V4MnFe (space group C2/m) / r²SCAN / V 3d contribution to N(EF) in states per eV per V atom: 0.61 / Mn 3d contribution to N(EF) in states per eV per Mn atom: 0.30 / Fe 3d contribution to N(EF) in states per eV per Fe atom: 0.24
Ti2PdAu (space group P4/mmm) / r²SCAN / Ti 3d contribution to N(EF) in states per eV per Ti atom: 1.05 / Pd 4d contribution to N(EF) in states per eV per Pd atom: 0.37 / Au 5d contribution to N(EF) in states per eV per Au atom: 0.18
tetragonal Zn2HfMg (space group #123) / r²SCAN / Hf 5d contribution to N(EF) in states per eV per Hf atom: 1.10 / Zn 3d contribution to N(EF) in states per eV per Zn atom: 0.013
tetragonal NiLaAs (space group #109) / r²SCAN / La 5d contribution to N(EF) in states per eV per La atom: 0.66 / La 4f contribution to N(EF) in states per eV per La atom: 0.067 / Ni 3d contribution to N(EF) in states per eV per Ni atom: 0.38 / As 4s contribution to N(EF) in states per eV per As atom: 0.006 / As 4p contribution to N(EF) in states per eV per As atom: 0.21
La2Ni4AgGe3 (space group P-4m2) / r²SCAN / La 5d contribution to N(EF) in states per eV per La atom: 0.69 / La 4f contribution to N(EF) in states per eV per La atom: 0.087 / Ni 3d contribution to N(EF) in states per eV per Ni atom: 0.72 / Ag 4d contribution to N(EF) in states per eV per Ag atom: 0.097 / Ge 4s contribution to N(EF) in states per eV per Ge atom: 0.044 / Ge 4p contribution to N(EF) in states per eV per Ge atom: 0.53
hexagonal Fe3Nb2Ge (space group #194) / r²SCAN / Nb 4d contribution to N(EF) in states per eV per Nb atom: 1.16 / Fe 3d contribution to N(EF) in states per eV per Fe atom: 0.65 / Ge 4s contribution to N(EF) in states per eV per Ge atom: 0.016 / Ge 4p contribution to N(EF) in states per eV per Ge atom: 0.15
monoclinic La4BBr5 (space group #12) / r²SCAN+rVV10 / La 5d contribution to N(EF) in states per eV per La atom: 1.04 / La 4f contribution to N(EF) in states per eV per La atom: 0.078 / B 2p contribution to N(EF) in states per eV per B atom: 0.14 / Br 4p contribution to N(EF) in states per eV per Br atom: 0.044
monoclinic Zr4N3 (space group #12) / r²SCAN / Zr 4d contribution to N(EF) in states per eV per Zr atom: 0.49 / N 2p contribution to N(EF) in states per eV per N atom: 0.097
hexagonal In5Ca3Br12 (space group #189) / r²SCAN+rVV10 / Ca 3d contribution to N(EF) in states per eV per Ca atom: 0.024 / In 5s contribution to N(EF) in states per eV per In atom: 0.39 / In 5p contribution to N(EF) in states per eV per In atom: 0.027 / Br 4p contribution to N(EF) in states per eV per Br atom: 0.13
tetragonal PdMgY2 (space group #123) / r²SCAN / Y 4d contribution to N(EF) in states per eV per Y atom: 0.77 / Pd 4d contribution to N(EF) in states per eV per Pd atom: 0.15
Y7Ir2Bi2 (space group Imm2) / r²SCAN / Y 4d contribution to N(EF) in states per eV per Y atom: 0.51 / Ir 5d contribution to N(EF) in states per eV per Ir atom: 0.15 / Bi 6s contribution to N(EF) in states per eV per Bi atom: 0.009 / Bi 6p contribution to N(EF) in states per eV per Bi atom: 0.25
monoclinic SnAuNaTe2 (space group #13) / r²SCAN+rVV10 / Au 5d contribution to N(EF) in states per eV per Au atom: 0.040 / Sn 5s contribution to N(EF) in states per eV per Sn atom: 0.067 / Sn 5p contribution to N(EF) in states per eV per Sn atom: 0.10 / Te 5s contribution to N(EF) in states per eV per Te atom: 0.003 / Te 5p contribution to N(EF) in states per eV per Te atom: 0.098
monoclinic Au9Ti (space group #12) / r²SCAN / Ti 3d contribution to N(EF) in states per eV per Ti atom: 1.78 / Au 5d contribution to N(EF) in states per eV per Au atom: 0.097
orthorhombic IrNi2Nb (space group #59) / r²SCAN / Nb 4d contribution to N(EF) in states per eV per Nb atom: 0.41 / Ni 3d contribution to N(EF) in states per eV per Ni atom: 0.33 / Ir 5d contribution to N(EF) in states per eV per Ir atom: 0.34
monoclinic Ga2Ca2Ge (space group #12) / r²SCAN / Ca 3d contribution to N(EF) in states per eV per Ca atom: 0.25 / Ga 4s contribution to N(EF) in states per eV per Ga atom: 0.042 / Ga 4p contribution to N(EF) in states per eV per Ga atom: 0.22 / Ge 4s contribution to N(EF) in states per eV per Ge atom: 0.040 / Ge 4p contribution to N(EF) in states per eV per Ge atom: 0.20
La8Co4Au (space group C2/m) / r²SCAN / La 5d contribution to N(EF) in states per eV per La atom: 0.80 / La 4f contribution to N(EF) in states per eV per La atom: 0.057 / Co 3d contribution to N(EF) in states per eV per Co atom: 0.30 / Au 5d contribution to N(EF) in states per eV per Au atom: 0.067